{"formula": "rhombohedral La-Rh compound LaRh3", "sg": "R-3m, #166", "case": "(0001) surface, outermost layer La, subsurface 3 Rh", "xc": "r²SCAN", "WF [eV]": 1.8}
{"formula": "tetragonal GeS2", "sg": "I-42d, #122", "case": "N substitutional on S (N_S)", "xc": "r2SCAN with HSE06 band edges", "zero-phonon energy for electron capture at a centre of charge 0 [eV]": 2.48, "Franck–Condon relaxation energy on electron trapping by the 0 charge state [eV]": 0.64, "mean phonon energy ħω for electron capture at q = 0 [meV]": 39, "S (Huang–Rhys, lower bound) for e⁻ capture at q = 0": 16.4, "classical barrier for nonradiative electron capture in the 0 charge state [eV]": 1.31, "vertical emission energy for radiative electron capture by the 0 state [eV]": 1.84}
{"formula": "Ga2Te5", "sg": "I4/m", "case": "neutral Ga vacancy, Ga-rich", "xc": "r2SCAN+rVV10", "E_f (unrelaxed) [eV]": 3.21, "change in total magnetic moment [μB]": 0.9}
{"formula": "orthorhombic iron boride Fe2B", "sg": "Fddd, #70", "case": "(010) surface, outermost layer Fe, subsurface Fe2B2", "xc": "r²SCAN", "surface energy σ [J m-2]": 2.6}
{"formula": "Bi3Al5O12", "sg": "Ia-3d", "case": "Si on Al's site, site 24d at 0.38 0 0.25", "xc": "DD-RSH-CAM", "ε(+1/-1) − Ev [eV]": 4.11, "Ec − ε(+1/-1) [eV]": 1.08}
{"formula": "tetragonal Sr3GeO5", "sg": "P4/ncc, #130", "case": "Al substitutional on Ge (Al_Ge)", "xc": "r2SCAN with HSE06 band edges", "remark": "further charges may be stable", "acceptor ionization energy (0/-1) [eV]": 1.07, "Ec − ε(0/-1) [eV]": 3.55}
{"formula": "cubic ordered Hg0.25Cd0.75S", "sg": "P-43m, #215", "case": "N substitutional on S (N_S), at the allowed chemical potentials that minimize its formation energy", "xc": "r2SCAN+rVV10 with HSE06 band edges", "remark": "further charges may be stable", "formation energy at the VBM for charge state +3 [eV]": 3.44, "formation energy at the VBM for charge state +2 [eV]": 3.60, "formation energy at the VBM for charge state +1 [eV]": 4.11, "formation energy at the VBM for charge state 0 [eV]": 4.45, "formation energy at the VBM for charge state -1 [eV]": 4.87}
{"formula": "tetragonal rubidium sodium sulfide RbNaS", "sg": "P4/nmm, #129", "case": "F substitutional on S (F_S)", "xc": "HSE", "ε(+1/0) − Ev [eV]": 2.88, "donor ionization energy (+1/0) [eV]": 0.59}